{"formula": "Ru3Ni", "sg": "P-6m2", "case": "Mn substituting for Ni, under +1% of biaxial strain in the (0001) plane, 1 in 9", "xc": "DFT-PBE", "lattice constant a [Å]": 2.724, "lattice constant c [Å]": 8.356, "mean distance from the doped site to its 12 nearest neighbours [Å]": 2.667, "change in volume per atom [%]": 0.264}
{"formula": "andalusite (Al2O5Si)", "case": "neutral O vacancy defect (Vac(O)) (site 1 of 4), 32-atom cell, from the pure elements", "xc": "MACE-MPA-0 (machine-learned potential)", "formation energy [eV]": 6.38}
{"formula": "GaN (gallium(III) nitride)", "case": "neutral native N interstitial (N(i)), 36-atom cell", "xc": "DFT-PBE", "largest shift of a host atom [Å]": 0.658}
{"formula": "V2AlC MAX phase", "sg": "P63/mmc", "case": "neutral V vacancy, 32-atom cell", "xc": "TPSS", "density of states within about 0.4 eV of the Fermi level [states/eV per atom]": 0.548}
{"formula": "Al3NiRu", "sg": "I4mm", "case": "neutral Ru antisite on the Ni site (Ru(Ni)), 25-atom cell, from the pure elements", "xc": "DFT-r2SCAN", "formation energy [eV]": -0.41}
{"formula": "Ni3C (trinickel carbide)", "sg": "R-3c", "case": "(10-10) facet, 3.9 Å film", "xc": "DFT-PBEsol", "density of states within about 0.2 eV of the Fermi level [states/eV per atom]": 1.110}
{"formula": "CuO2Sn", "sg": "P4mm", "case": "two-dimensional crystal, 1 layer", "xc": "revPBE+D3(BJ)", "cleavage energy [J/m²]": 0.61}
{"formula": "BaNb2O6Sr", "sg": "P4/mmm", "case": "O-site F (F(O)) (site 2 of 2), 8.33% F", "xc": "DFT (LDA)", "density of states within about 0.4 eV of the Fermi level [states/eV per atom]": 0.254}
{"formula": "BaSrTi2O6 (BST 50/50)", "sg": "Amm2", "case": "O-site N (N(O)) (site 1 of 4), 1 in 18", "xc": "DFT-PBEsol", "substitution energy [eV]": 5.15}
{"formula": "TiAs", "sg": "P63/mmc", "case": "(11-20) surface, 9.0 Å film", "xc": "DFT-PBEsol", "mean distance to the nearest neighbour [Å]": 2.469, "distance between the film's outermost nuclei [Å]": 7.682, "shortest distance between two atoms [Å]": 2.411}
{"formula": "Ti3MoSi2C6", "sg": "C2", "case": "(100) surface, 14.5 Å film", "xc": "DFT-r2SCAN", "surface energy [J/m²]": 1.53}
{"formula": "HfZrO4", "sg": "Pban", "case": "neutral Hf vacancy, 24-atom cell", "xc": "HSE06@PBE", "calculated widest gap near the Fermi level [eV]": 3.133, "calculated gap between filled and empty levels [eV]": 1.702, "net spin moment of the cell [μB]": 4, "largest spin moment on one atom [μB]": 0.415}
{"formula": "hieratite (potassium silicofluoride)", "case": "(110) facet, 5.7 Å film", "xc": "DFT (LDA)", "electron affinity [eV]": 1.69}
{"formula": "Pb3S2Se", "sg": "P-1", "case": "neutral Se antisite on the S site (Se(S)) (site 3 of 3), 36-atom cell", "xc": "DFT-r2SCAN", "mean outward shift of the defect site's first shell of neighbours [Å]": 0.053, "largest shift of a host atom [Å]": 0.063}
{"formula": "GeSiTi", "sg": "C2/c", "case": "(001) facet, 4.3 Å film", "xc": "revPBE", "remark": "doubtful: it includes the strain energy of another functional's geometry", "surface energy [J/m²]": 1.43}
{"formula": "Co3Fe", "sg": "P2/m", "case": "(100) facet, 8.4 Å film", "xc": "DFT-PBE", "remark": "doubtful: it includes the strain energy of another functional's geometry", "surface energy [J/m²]": 2.50}
{"formula": "As3In6P2Sb", "sg": "Pm", "xc": "HSE06+D4", "calculated band gap [eV]": 0.28}
{"formula": "rock-salt magnesium telluride", "case": "neutral Te vacancy defect (Vac(Te)), 54-atom cell, Te-rich", "xc": "DFT (LDA)", "remark": "doubtful: it includes the strain energy of another functional's geometry", "formation energy [eV]": 2.51}
{"formula": "chalcostibite copper antimony disulphide", "xc": "DFT-HSE06", "calculated smallest direct gap [eV]": 1.661, "experiment": "smallest direct gap 1.6 eV (300 K, optical absorption)"}
{"formula": "AuCu2Al", "sg": "Pmmm", "xc": "DFT-PBEsol", "lowest optical phonon at the zone centre (negative if imaginary) [cm⁻¹]": 113.4}
{"formula": "NaCl-type gadolinium monoantimonide", "case": "neutral Sb vacancy defect (Vac(Sb)), 32-atom cell, Sb-rich", "xc": "DFT-r2SCAN", "remark": "doubtful: it includes the strain energy of another functional's geometry", "formation energy [eV]": 3.32}
{"formula": "Rh (metallic rhodium)", "case": "(111) facet, 8.8 Å film", "xc": "rev-vdW-DF2", "surface energy [J/m²]": 2.48}
{"formula": "LaYH6O6", "sg": "P-6", "case": "neutral Li interstitial, 28-atom cell", "xc": "mBJ", "net spin moment of the cell [μB]": 1, "largest spin moment on one atom [μB]": 0.027}
{"formula": "Mg6SbPAs2", "sg": "Fmm2", "xc": "DFT-PBEsol", "density [g/cm³]": 3.063, "mean distance to the nearest neighbour [Å]": 2.634, "lattice constant a [Å]": 8.681, "lattice constant b [Å]": 8.862, "lattice constant c [Å]": 12.64, "mean distance from P to its 6 nearest neighbours [Å]": 2.595}
{"formula": "Ge2Hf3Si2Ti", "sg": "Fmmm", "xc": "DFT-PBEsol", "density of states within about 0.4 eV of the Fermi level [states/eV per atom]": 0.546}
{"formula": "AlIn2P2Sb", "sg": "Imm2", "xc": "DFT-PBE", "volume [Å³ per atom]": 27.5}
{"formula": "Hg2In", "sg": "I4/mmm", "case": "(100) surface, 5.5 Å film", "xc": "DFT-PBEsol", "calculated band gap [eV]": 0.00}
{"formula": "Ca4Ti2SiGeO12", "sg": "I4/mmm", "xc": "MACE-MPA-0+D3(BJ) (machine-learned potential)", "formation energy [eV per atom]": -3.05}
{"formula": "PtInAl", "sg": "F-43m", "case": "neutral Pt vacancy, 24-atom cell", "xc": "DFT (LDA)", "remark": "doubtful", "density of states within about 0.4 eV of the Fermi level [states/eV per atom]": 0.427}
{"formula": "L10 titanium monoaluminide", "case": "(110) facet, 10.0 Å film", "xc": "DFT-PBEsol", "work function [eV]": 4.11}
{"formula": "Sn4GeC3", "sg": "P-43m", "xc": "DFT-r2SCAN", "shear modulus (Hill average) [GPa]": 63.58, "Young's modulus (Hill average) [GPa]": 158.1, "highest zone-centre vibration of the computed cell [cm⁻¹]": 525.6, "energy of mixing from SnGe and SnC in the F-43m structure [meV/atom]": 230.1}
{"formula": "Heusler Co2GaMn", "sg": "Fm-3m", "case": "(110) facet, 8.0 Å film", "xc": "DFT-PBEsol", "work function [eV]": 4.77}